Task: estimate the a learned potential, on a structure that the potential relaxed and DFT didn't result for hexagonal LiScBe4 (P-6m2).
Answer: mean atomic volume of the structure optimised with a machine-learned potential and not with DFT 11.26 A^3/atom, ΔEf with both energy and relaxation from an ML potential instead of DFT -0.008 eV per atom and ΔE_MLIP vs. competing phases (MLIP-relaxed, not DFT-relaxed) 145 meV atom⁻¹

Task: estimate the a learned potential, on a structure that the potential relaxed and DFT didn't result for rhombohedral ScWC2 (R-3m).
Answer: mean atomic volume of the structure optimised with a machine-learned potential and not with DFT 10.94 A^3/atom, ΔEf with both energy and relaxation from an ML potential instead of DFT -0.479 eV per atom and ΔE_MLIP vs. competing phases (MLIP-relaxed, not DFT-relaxed) 13 meV atom⁻¹